Simulation summary

a-In-Zn-O (In:Zn = 1:5) containing an F_i defect (mean over sites) was studied in HSE06 (remark: a learned potential made the glass; not checked against measurements; a lower hop is often missed; one hop doesn't show how mobile it is), where its lowest E_m for one F hop, q = -1 equals 0.97 eV.
Within HSE06 (relaxed in HSE06), interstitial Cl in amorphous In-Ga-Zn oxide (In:Ga:Zn = 2:1:2) (mean over sites) (remark: a learned potential made the glass; not checked against measurements; a lower hop is often missed; one hop doesn't show how mobile it is) is found to have a lowest E_m for one Cl hop, q = -1 of 1.34 eV.
hydrogen interstitial defect in amorphous In-Si-Zn oxide of metal composition In:Si:Zn = 3:1:2 (mean over sites) was studied in r2SCAN (remark: a learned potential made the glass; not checked against measurements), where its lowest one-hop O–O proton transfer barrier, q = +1 equals 0.68 eV.
Within HISS, an O vacancy occupied by a single H atom in amorphous In-Ga-Mg-O (In:Ga:Mg = 1:1:1) (mean over sites) (remark: a learned potential made the glass; not checked against measurements) is found to have a min. single-hop energy barrier for hydroxyl formation from H bound to metal, charge state +1 of 1.31 eV and a min. hopping barrier (single hop), H moving among metals, charge state +1 of 1.83 eV.
Within HSE06, low-density amorphous InGaZnO₄ (mass density 5.24 g/cm³) containing an O_i defect (mean over sites) (remark: a learned potential made the glass; not checked against measurements; it may sooner change its charge at most sites; a lower hop is often missed) is found to have a lowest single-hop barrier (charge 0, the O-O bond passes to another pair of O) of 1.46 eV.
Within r2SCAN, the molecular O₂ interstitial defect in amorphous InGaO (In/Ga = 1/2) (mean over sites beside voids) (remark: a learned potential made the glass; not checked against measurements; it may sooner change its charge at most sites; a lower hop is often missed; one hop doesn't show how mobile it is; the sites that gave a value needn't be typical) is found to have a smallest site-to-site hopping barrier of O₂ (one hop, charge 0) of 1.57 eV.
a-In-Zn-O (In:Zn = 1:3) containing an O_i defect (mean over sites) was studied in HSE06 (relaxed in HSE06) (remark: a learned potential made the glass; not checked against measurements; it may sooner change its charge at most sites; a lower hop is often missed), where its lowest single-hop barrier (charge 0, the O-O bond passes to another pair of O) equals 1.45 eV.
a-In-Sb-O (In:Sb = 5:1) containing an H_i defect (mean over 5 sites with 1 In + 1 Sb around the hydroxyl's O) was studied in HSE06 (remark: a learned potential made the glass; not checked against measurements), where its lowest one-hop O–O proton transfer barrier, q = +1 equals 0.72 eV.
F on O's site in amorphous In-Ga-Zn oxide (In:Ga:Zn = 1:1:2) (mean over sites) was studied in r2SCAN (remark: a learned potential made the glass; not checked against measurements; a lower hop is often missed; one hop doesn't show how mobile it is; the sites that gave a value needn't be typical), where its lowest E_m for one F hop, q = +1 equals 1.56 eV.
Within HSE06, a-In-Si-O (In:Si = 5:1) containing an H_i defect (mean over 4 sites with 2 In around the site) (remark: a learned potential made the glass; not checked against measurements; in r2SCAN it would probably ionise first at some sites) is found to have a min. hopping barrier (single hop), H moving among metals, charge state -1 of 0.80 eV.
Within HSE06, V_O defect in amorphous In-Mg oxide, In/Mg = 5/1 (mean over 9 sites with 3 In + 1 Mg around the O site) (remark: a learned potential made the glass; not checked against measurements) is found to have a smallest single-jump barrier for the vacancy to move, charge +2 of 0.65 eV.
hydrogen interstitial defect in amorphous In-Sn-Zn oxide of metal composition In:Sn:Zn = 3:1:2 (mean over 3 sites with 2 In around the hydroxyl's O) was studied in HSE06 (remark: a learned potential made the glass; not checked against measurements), where its lowest one-hop O–O proton transfer barrier, q = +1 equals 0.69 eV.
Within HSE06, a-In-Zn-O (In:Zn = 1:2) containing an F_i defect (mean over sites) (remark: a learned potential made the glass; not checked against measurements; a lower hop is often missed; one hop doesn't show how mobile it is) is found to have a lowest E_m for one F hop, q = -1 of 0.98 eV.
Within HSE06, a-Ga-Zn-O (Ga:Zn = 1:5) containing an O_i defect (mean over sites) (remark: a learned potential made the glass; not checked against measurements; it may sooner change its charge at some sites; a lower hop is often missed) is found to have a lowest single-hop barrier (charge -2, the spare oxide ion moves on) of 0.78 eV.
Within HSE06, interstitial H in amorphous In-Hf-Zn oxide (In:Hf:Zn = 3:1:2) (mean over 5 sites with 2 In around the site) (remark: a learned potential made the glass; not checked against measurements; in r2SCAN it would probably ionise first at some sites) is found to have a min. hopping barrier (single hop), H moving among metals, charge state -1 of 0.97 eV.
interstitial H in non-crystalline SnO₂ (mean over sites) was studied in HSE06 (remark: a learned potential made the glass; not checked against measurements), where its lowest one-hop O–O proton transfer barrier, q = +1 equals 0.61 eV.